Simulation summary

Compound; Case; Method; Remark; Electronic energy of the product complex relative to the separated reactants [kJ/mol]
the aqueous cleavage of the Si-Si bond of Si(OH)3-Si(SiH3)(GeH3)2 (a cluster model of SiGe) by water; 3 further explicit waters, in pure water, associative path; ωB97M-V/SMD//B3LYP-D4; this method missed its lab check; -134.2